DFT results

DFT (LDA) gives Ru$_2$GaV [P4/mmm] a density of states within about 0.2 eV of the Fermi energy of 0.464 states/eV per atom and a ⟨v$_F$⟩ of 3.583 10⁵ m/s. SevenNet-l3i5 (machine-learned potential) predicts that ZnMnNiY [R3m] (remark: doubtful: it relaxed to a cell whose proportions differ from the given one's by over 8%) has an elastic stiffness constant C$_{44}$ of 29.89 GPa, a Hill-averaged Poisson ratio of 0.376, a longitudinal wave velocity of the polycrystalline aggregate of 4.503 km s⁻¹, a speed of sound (shear waves, polycrystal) of 2.008 km s⁻¹ and a θ$_D$ from elastic constants of 255.0 K. DFT (r2SCAN) gives rutile SnO$_2$ (uniaxial [001] strain of -1%) a lowest zone-center optical phonon frequency (negative if imaginary) of 115.8 cm-1. DFT (PBEsol) gives ZnBaO$_2$ [R$\bar{3}$m] (remark: without LO-TO splitting) a highest phonon wavenumber at q = 0 (without LO–TO splitting) of 746 cm-1. hybrid DFT (HSE06) predicts that TeSe$_3$O [P1] has a mean atomic volume of 29.4 A^3/atom. HSE06+BSE gives IrBaNaH$_6$ [F$\bar{4}$3m] a binding energy of the first direct exciton of 1.099 eV and a RI at 589 nm (incl. excitons) of 2.142. r2SCAN+rVV10 gives GaBiSeTe$_2$ [R$\bar{3}$m] a crystallographic density D$_x$ of 6.949 g/cm^3, a mean NN distance of 2.871 angstrom, a length of lattice vector a of 4.108 angstrom, a cell parameter along the c axis of 60.13 angstrom and a Ga-site bond length averaged over the 6 nearest neighbours of 2.810 angstrom. optB88-vdW gives Na$_2$N$_3$Br [P4/mbm] (remark: doubtful) an orientationally averaged effective hole mass (harmonic average) of 1.290 m0.